Computed values

- ZrNbMo (No. 74): DFT (r2SCAN) Zr 4d orbital occupancy per atom 2.9, occupied Zr 4d band center relative to the Fermi level -1.23 eV, Nb 4d orbital occupancy per atom 4.3, occupied Nb 4d band center relative to the Fermi level -1.68 eV, Mo 4d orbital occupancy per atom 5.3, occupied Mo 4d band center relative to the Fermi level -1.80 eV
- Rb2CrI5 (Cm): hybrid DFT (HSE06) calculated minimum vertical gap between the valence and conduction bands 1.63 eV, calculated band-gap energy (incl. SOC) 1.25 eV
- GdErH2I4 (P-6m2): hybrid DFT (HSE06) (remark: 4f levels left out) calculated minimum vertical gap between the valence and conduction bands 3.82 eV
- CoPaTe2 (R3m): r²SCAN+rVV10 electron effective mass 3.50 m₀